Simulation summary

According to r2SCAN+rVV10//rev-vdW-DF2, the reaction Zr(C2H5)Br3(a) + H(a) → ZrBr3(a) + C2H6(a) on Al-terminated (110) D0₂₃-ZrAl3 (remark: this method puts whole depositions too far uphill) has a ΔE_rxn (species adsorbed separately) of 0.33 eV. At the optB88-vdW//rev-vdW-DF2 level, the elementary step SiBrCl* → SiBr* + Cl* on the Si-terminated ZrSi2(021) surface, axes c < a < b (remark: not checked against measurements) shows a ΔE_rxn (species adsorbed separately) of -0.79 eV. At the rev-vdW-DF2 level, the reaction Si3H8* → SiH3SiHSiH3* + H* on Si-terminated PtSi(011) (axes b < a < c) precovered with 5.1 F per nm² (1.58 nm² cell) (remark: not checked against measurements; it may split as it lands) shows a ΔE_rxn (species adsorbed separately) of 0.01 eV. At the r2SCAN+rVV10 level, the ligand transfer O* + SF4 → O-SF3* + F*, which hands F to a top Al atom (originally bonded to 3 O) on bare amorphous Al2O3 (1.11 nm² cell) (remark: not checked against measurements; one patch of a glass that a learned potential made) shows a reaction energy from the separated reactants to the product of -2.30 eV. At the optB88-vdW//rev-vdW-DF2 level, CHCCCH(a) → CHCCC(a) + H(a) on RuAl(110)-Al/Ru (remark: not checked against measurements) shows a ΔE_rxn (species adsorbed separately) of 0.19 eV. According to r2SCAN+rVV10, the reaction CH3* → CH2* + H* (decomposition of an adsorbed fragment; the group's H moves to a surface Ge atom that is bonded to its site, and its C atom bonds to a surface Ge atom that is bonded to its site) at neighbouring atoms of two dimers in one row (Ge-CH3 and Ge-H) on Ge(001) 2×1 surface without co-adsorbates (2.56 nm² cell) (remark: not checked against measurements) has an energy change of the reaction of 0.54 eV. According to r2SCAN+rVV10, the etch step (*Si)SiCl3 + F(g) → *Si• + SiCl3F(g) (F• breaking the last Si-Si back bond; once the site has reacted with 2 Cl2) on Si(100)(2×1)-Cl, one Cl atop each dimer atom (1.18 nm² cell) (remark: not checked against measurements; includes the strain of a crowded layer) has a ΔE_rxn (separated reactants → separated products) of -6.43 eV, a final-state energy before desorption, relative to the separated reactants of -6.74 eV and a desorption energy of the volatile product of 0.31 eV. According to optB88-vdW//rev-vdW-DF2, the elementary step Al(C2H5)3Cl* → Al(C2H5)3* + Cl* on the Al/Cu-terminated θ-CuAl2(101) surface (remark: this method puts whole depositions too far uphill) has a ΔE_rxn (species adsorbed separately) of -0.26 eV. According to r2SCAN+rVV10, the reaction O-H* + O-Ni(iPr-amd)* → (O)2Ni* + HiPr-amd (later ligand exchange; following O-H* + Ni(iPr-amd)2 → O-Ni(iPr-amd)* + HiPr-amd; the grafted Ni is bonded to one O of the surface; iPr-amd = N,N'-diisopropylacetamidinato) on amorphous SiO2 with a surface OH concentration of 4.1 per nm² (1.45 nm² cell) (remark: not checked against measurements; may be largely strain; one patch of a glass that a learned potential made) has an energy of reaction to the separated products of 2.15 eV, a reaction energy with products still adsorbed of -0.43 eV and a desorption energy of the gas-phase product of 2.58 eV. At the r2SCAN+rVV10//rev-vdW-DF2 level, the reaction Hf(NH3)I4* → Hf(NH3)I3* + I* on Hf/N-terminated HfN(100) (remark: this method puts whole depositions too far uphill) shows a ΔE_rxn (species adsorbed separately) of 0.30 eV. At the optB88-vdW//rev-vdW-DF2 level, the surface reaction CH3CHI_ads → CH2CHI_ads + H_ads on single-crystal Cu(111) (remark: not checked against measurements) shows a ΔE_rxn (species adsorbed separately) of 0.63 eV. According to RPBE//rev-vdW-DF2, the surface reaction HCOOH_ads → HCOO_ads + H_ads on single-crystal Rh(100) (remark: not checked against measurements) has a ΔE_rxn (species adsorbed separately) of -0.50 eV. At the rev-vdW-DF2 level, Al(CH2CHCH2)I2(ads) → Al(CH2CHCH2)I(ads) + I(ads) on Al-terminated Ni2Al3(10-11) (remark: this method puts whole depositions too far uphill) shows a ΔE_rxn (species adsorbed separately) of -0.37 eV. At the optB88-vdW//rev-vdW-DF2 level, bond cleavage in Mo(NH3)(PF3)3* yielding Mo(NH2)(PF3)3* and H* on the Mo/N-terminated (001) facet of β-phase Mo2N (remark: this method puts whole depositions too far uphill) shows a ΔE_rxn (species adsorbed separately) of -1.23 eV. At the RPBE//r2SCAN+rVV10 level, the etch step F2(g) → 2 F (near the surface, with no covalent bond to it), with none of the surface's bonds parted, where those two aren't free atoms, but lie 2.0 Å apart as the molecule's anion (the first reaction of F2 near the C-C back bond of (*C)3CH) on H-terminated diamond(111) with a single H on every uppermost C atom (0.88 nm² cell) (remark: not checked against measurements; a state is metallic, and so sensitive to the k-mesh; the gas has taken charge in one state, which semilocal DFT tends to put too low) shows a reaction energy from separated reactants to product of -0.86 eV. According to rev-vdW-DF2, the surface reaction CCHCHCHCC_ads → CCCHCHCC_ads + H_ads on C54-type TiSi2(131) terminated by both Si and Ti atoms (axis convention a < b < c) (remark: not checked against measurements) has a ΔE_rxn (species adsorbed separately) of 0.30 eV.